DFT results

[HSE06 ΔSCF on r2SCAN+rVV10 geometries] α-cristobalite SiO2(101) surface with 4.9 single silanol groups per nm², Ga atom (bonded to 3 C, and to O of the surface) of intact adsorbed Ga(iPr)3, coverage = 0.61/nm2 (remark: its lab check passed, but had no case like this; its calibration, in a metal, may not carry over): Ga 2p3/2 BE (vs. E_vac of the adsorbate-free surface, one-point calibration to experiment) = 1121.39 eV
[PBEsol ΔSCF on r2SCAN+rVV10 geometries] clean β-Ga2O3(010) surface, surface Ga atom (bonded to 3 O, and to Cl of the adsorbate; 0.1 Å below the adsorbate-free surface's top heavy atom; Ga-O 1.76 to 1.87 Å, Ga-adsorbate Cl 2.36 Å) beside reacted SiMe3Cl (split into C3H9Si (on O) and Cl (on Ga)), coverage = 0.73/nm2 (remark: its lab check passed, but had no case like this; the surface is metastable, as it has a lower form; its calibration, in a metal, may not carry over; other products may be lower): Ga 2p3/2 BE (vs. E_vac of the adsorbate-free surface, one-point calibration to experiment) = 1123.03 eV
[r2SCAN ΔSCF on r2SCAN+rVV10 geometries] amorphous InGaZnO4 with 6.9 OH groups/nm², surface Ga atom (bonded to 3 O, and to N of the adsorbate; 1.0 Å below the adsorbate-free surface's top heavy atom) beside the adsorbed product of the step O-Ta(NMe2)4* + H2O → O-Ta(NMe2)3(OH)* + HNMe2 (earlier: Ta(NMe2)5 binds at O-H and loses NMe2 as HNMe2), coverage = 0.86/nm2 (remark: its lab check passed, but had no case like this; one small patch, and a learned potential made the glass; the surface is metastable, as it has a lower form; its calibration, in a metal, may not carry over; the product may have lower forms): Ga 2p3/2 BE (vs. E_vac of the adsorbate-free surface, one-point calibration to experiment) = 1121.93 eV
[PBEsol ΔSCF on r2SCAN+rVV10 geometries] wurtzite (B4) ZnO with a bare (10-10) surface, Ga atom (in C2H6Ga; bonded to 2 C, and to 2 O of the surface) of the adsorbed product of the step GaMe3 → GaMe2* + Me*, coverage = 0.75/nm2 (remark: its lab check passed, but had no case like this; its calibration, in a metal, may not carry over; the product may have lower forms): Ga 2p3/2 BE (vs. E_vac of the adsorbate-free surface, one-point calibration to experiment) = 1122.16 eV
[r2SCAN ΔSCF on r2SCAN+rVV10 geometries] clean (10-10)-oriented GaN surface, surface Ga atom (bonded to 3 N, and to N of the adsorbate; level with the adsorbate-free surface's top heavy atom; Ga-N 1.86 to 2.00 Å, Ga-adsorbate N 2.15 Å) beside the adsorbed product of the step NH3 → NH2* + H* (NH3 dissociates at a bond to H), coverage = 1.01/nm2 (remark: its lab check passed, but had no case like this; its calibration, in a metal, may not carry over; the product may have lower forms): Ga 2p3/2 BE (vs. E_vac of the adsorbate-free surface, one-point calibration to experiment) = 1121.88 eV
[PBEsol ΔSCF on r2SCAN+rVV10 geometries] clean (110)-oriented In0.5Ga0.5As surface, surface Ga atom (bonded to 3 As, and to O of the adsorbate; 0.4 Å below the adsorbate-free surface's top heavy atom) beside reacted H2O2 (split into OH (on As) and OH (on Ga)), coverage = 0.69/nm2 (remark: its lab check passed, but had no case like this; the alloy is an ordered stand-in; its calibration, in a metal, may not carry over; other products may be lower): Ga 2p3/2 BE (vs. E_vac of the adsorbate-free surface, one-point calibration to experiment) = 1121.20 eV
[HSE06 ΔSCF on r2SCAN+rVV10 geometries] F/AlN(0001) at θ = 0.75 F per surface Al, Ga atom (bonded to 3 C, and to F of the surface) of intact adsorbed GaMe3, coverage = 1.00/nm2 (remark: its lab check passed, but had no case like this; the slab has an unscreened polarization field; the slab's own field lowers the top's lines by roughly 0.55 eV against the substrate's; its calibration, in a metal, may not carry over; at best metastable, as a reacted form is lower; a bond of the surface opens): Ga 2p3/2 BE (vs. E_vac of the adsorbate-free surface, one-point calibration to experiment) = 1123.82 eV